Computed values

An interstitial Pd atom in ferroelectric orthorhombic ZrO₂ was studied in r²SCAN, where its palladium Bader net charge at a total defect charge of +4 equals 1.36 e, its palladium Bader net charge at a total defect charge of +2 equals 0.77 e, its palladium Bader net charge at a total defect charge of +1 equals 0.47 e and its palladium Bader net charge at a total defect charge of 0 equals 0.13 e.
An interstitial Pd atom in diamond-cubic Ge in No. 227 was studied in r²SCAN, where its palladium Bader net charge at a total defect charge of 0 equals -0.34 e.